Calculated properties

* pristine TiN (100) facet, surface Ti atom (bonded to 5 N, and to Cl of the adsorbate; 0.1 Å above the adsorbate-free surface's top heavy atom) beside reacted ClF3 (split into Cl (on Ti) and 3 × F (on Ti)), coverage 0.86 × 10¹⁴ cm⁻²: RPBE ΔSCF on r2SCAN+rVV10 geometries (remark: its lab check passed, but had no case like this; its calibration, in a metal, may not carry over; other products may be lower) Ti 2p3/2 XPS peak position on a Fermi-referenced binding-energy scale calibrated with one measured line 455.33 eV
* a-SiO2 with a surface OH coverage of 4.1 per nm², reaction C5H15N2Si* + H* → CH4 + C4H12N2Si* at a full inhibitor layer of tris(dimethylamino)(methyl)silane (bound by SiMe(NMe2)3 + H* → SiC5H15N2* + C2H7N; 1.4 per nm²), lateral cell area: 1.45 nm²: transition-state theory on HSE06-D3(BJ)//r2SCAN+rVV10 (remark: r2SCAN+rVV10 missed its lab check on layers' densities and losses; one patch of a glass that a learned potential made; the saddle may be that of another motion; the slab has a lower form) Arrhenius activation energy in the forward direction at 250 °C 2.91 eV, log10(kf/s⁻¹) at 250 °C -14.0, log10 of the reverse rate constant in s⁻¹ at 250 °C -19.1
* Al substituting for Ru at the asymmetric 52.2° grain boundary (3 -4 0)/(2 -11 10) (Σ75) in CsCl-type RuAl, lowest arrangement found, 5.99 antisite atoms per nm²: DFT-PBEsol (remark: not checked against measurements; a lower structure may exist; may depend on the cell's size) average ΔE_seg per antisite with respect to substitution in bulk RuAl (negative values favor segregation) -0.72 eV
* monoclinic ordered Ga0.125Al0.875N (Cm, No. 8), Cd_Ga, ordered alloy: DD-RSH-CAM (remark: a lower state may be missing; this method missed its lab check on levels) ZPL (e⁻ capture at q = 0) 4.45 eV, lattice relaxation energy for electron capture by the 0 charge state 0.66 eV, mean phonon energy Eph for capture of an electron by the 0 charge state 75 meV, lower limit of the Huang-Rhys parameter for electron capture at q = 0 8.9, classical ΔEb for nonradiative electron capture at charge 0 5.43 eV, vertical emission energy for radiative electron capture by the 0 state 3.79 eV
* amorphous multicomponent oxide with In, Ga and Zn cations in a mole ratio of 4:2:3, O atom (bonded to 1 In and 2 Ga; 3.70 Å from the defect) at an O vacancy (charge +2; the missing O was bonded to 1 Ga and 2 Zn; nearest metals Zn at 2.0 Å, Ga at 2.1 Å, Zn at 2.3 Å, In at 3.5 Å and Ga at 3.6 Å): HSE06 on r2SCAN geometries (remark: such values missed their lab check; a learned potential made the glass) ¹⁷O QCC (C_Q) 4.81 MHz
* O absorbed interstitially just beneath the NiAl(110) surface with Al/Ni termination, O adlayer at 5.7 at./nm² (4 at./cell), most weakly held atom buried at its energetically preferred site 2.15–4.3 Å down, rest of the layer still on the surface: rev-vdW-DF2 (remark: this method missed its lab check on pure metals; reference state: metastable, as a structure with another adatom moved lies lower) energy difference ΔE with respect to O at the surface adsorption site 2.10 eV
* reaction between surface-bound Si2H6 and one bromine adatom that leaves SiH3SiH2 and HBr adsorbed on the Si-terminated (10-11) face of hexagonal MoSi2: harmonic transition-state theory on optB88-vdW//rev-vdW-DF2 (remark: the same calculation in rev-vdW-DF2 missed its lab check on barriers; the surface itself rearranges) log₁₀(k1/s⁻¹), forward step, per site with θ = 1 for each adsorbed reactant, T = 200 °C -5.4, log₁₀(k1/s⁻¹), forward step, per site with θ = 1 for each adsorbed reactant, T = 300 °C -2.3, log₁₀(k1/s⁻¹), forward step, per site with θ = 1 for each adsorbed reactant, T = 400 °C -0.2
* gas-phase ion-pair formation e⁻ + SiMe(OMe)3 → Si(OMe)3⁺ + CH3⁻ + e⁻: B2GP-PLYP-D3(BJ)//ωB97X-D3(BJ) (remark: not checked against measurements) thermochemical threshold Eth(0 K) 10.08 eV
* Si dangling bond bonded to two Si atoms and one O atom near the SiO2/strained Si0.75Ge0.25(001) interface, Si0.75Ge0.25 at the in-plane lattice constant of Si, 0.7 Å into the Si0.75Ge0.25 from interface 2, total charge +1, reaction: Si-H + H in a bond of the channel → bare Si + H2: HISS (remark: one path at one site in one model; the H2 is bound to the site; the same calculation in HSE06 missed its lab check) energy of the initial configuration referenced to the lone neutral dangling bond, a free H2 molecule and a hole at the Si0.75Ge0.25 VBM -0.46 eV, ΔE of the transition state vs. lone neutral DB, free H2 and one hole at E_VBM(Si0.75Ge0.25) 0.90 eV, relative energy of the final state (zero = isolated neutral dangling bond + H2 gas + hole at EV of Si0.75Ge0.25) -0.01 eV
* H interstitial in amorphous InGaZnO4 (cooling rate 3 K/ps), 3-site average, 1 In and 1 Ga neighboring the hydroxyl O, EF = EC, ½H2 reference: DFT-HSE06 (remark: a learned potential made the glass; not checked against measurements) ΔEf (charge +1) -0.74 eV
* bare Ru(0001), reaction CoCp(CO)2 → Co(C5H5)(CO)* + CO* (CoCp(CO)2 = dicarbonyl(cyclopentadienyl)cobalt) at a full inhibitor layer of aniline (bound by aniline → C6H6N* + ½ H2; 1.9 per nm²), 1.57 nm² cell: rev-vdW-DF2//r2SCAN+rVV10 (remark: not checked against measurements; its electronic state is in doubt) ΔETS (vs. separated reactants) -2.41 eV, activation barrier relative to the adsorbed state 0.44 eV
* dissociation step Mo(NH2)Br4(ad) → MoBr4(ad) + NH2(ad) on β-Mo2N(001) with mixed Mo/N termination: harmonic transition-state theory on rev-vdW-DF2 (remark: this method missed its lab check on barriers) log10 k_fwd (s⁻¹) at 200 °C 4.2, log10 k_fwd (s⁻¹) at 300 °C 5.8, log10 k_fwd (s⁻¹) at 400 °C 6.8, lg(k_rev/s⁻¹) at 300 °C, site-normalised, unit coverages 2.4